Simulation summary

## hcp Pb (space group P63/mmc)
r2SCAN + Boltzmann transport with electron-phonon scattering results
remark: this method missed its lab check on Hall coefficients for a constant mean free path; the phonons aren't converged
ordinary RH at 295 K (H ∥ a, low-field limit, negative if electron-like): 1.14 ×10⁻¹⁰ m³/C
low-field ordinary Hall coefficient RH at 295 K for B ∥ c: 1.22 ×10⁻¹⁰ m³/C
low-field ordinary Hall constant at 295 K, averaged over field directions (positive if hole-like): 1.16 ×10⁻¹⁰ m³/C
μ_Hall (295 K, e-ph scattering only, from direction-averaged quantities): 4.4 cm² V⁻¹ s⁻¹

## Pb2Li7 (space group P-3m1), at the r2SCAN equilibrium geometry
r2SCAN+SOC + Boltzmann transport with a constant relaxation time results
remark: the same calculation in r2SCAN missed its lab check on Hall coefficients for a constant mean free path; so anisotropic that a polycrystal's value can lie far from the mean
ordinary RH at 295 K (H ∥ a, low-field limit, negative if electron-like): 2.71 ×10⁻¹⁰ m³/C
low-field ordinary Hall coefficient RH at 295 K for B ∥ c: 9.15 ×10⁻¹⁰ m³/C
low-field ordinary Hall constant at 295 K, averaged over field directions (positive if hole-like): 4.86 ×10⁻¹⁰ m³/C